r²SCAN run on orthorhombic Sc₂Rh₅Si (Cmmm) finished: D_calc = 9.04 g cm⁻³, ΔE vs. competing phases = 14 meV per atom, cohesion energy = 5.91 eV/atom, electronic density of states at the Fermi level N(E_F) = 0.49 per eV per atom
r²SCAN+rVV10 run on trigonal CsNa₅As₂ (P3m1) finished: D_calc = 2.76 g cm⁻³, ΔE vs. competing phases = 36 meV per atom, cohesion energy = 2.07 eV/atom
r²SCAN run on CaNi3P2 (C2/m) finished: D_calc = 5.75 g cm⁻³, ΔE vs. competing phases = 10 meV per atom, cohesion energy = 4.63 eV/atom, electronic density of states at the Fermi level N(E_F) = 0.54 per eV per atom
r²SCAN run on orthorhombic Nb₃VMo₃Ru (Pmmm), no spin finished: D_calc = 9.40 g cm⁻³, cohesion energy = 6.09 eV/atom, electronic density of states at the Fermi level N(E_F) = 0.538 per eV per atom
r²SCAN+rVV10 run on Sr2ZnAsN (P4/mmm) finished: D_calc = 5.10 g cm⁻³, ΔE vs. competing phases = 153 meV per atom, cohesion energy = 3.56 eV/atom, electronic density of states at the Fermi level N(E_F) = 0.15 per eV per atom
r²SCAN run on tetragonal AgCd₂GaS₄ (I-42m) finished: D_calc = 4.70 g cm⁻³, ΔE vs. competing phases = 1 meV per atom, cohesion energy = 3.18 eV/atom; vs measured: AgCd2GaS4 (orthorhombic): density 4.7557 g/cm³ (X-ray density from lattice parameters)
r²SCAN+U run on triclinic Ca₈La₈CuCo₇Nb₈O₄₈ (P1) finished: D_calc = 5.72 g cm⁻³, ΔE vs. competing phases = 7 meV per atom
r²SCAN+rVV10 run on orthorhombic In₄Te₃ (Pnnm) finished: D_calc = 6.22 g cm⁻³, ΔE vs. competing phases = -1 meV per atom, cohesion energy = 2.96 eV/atom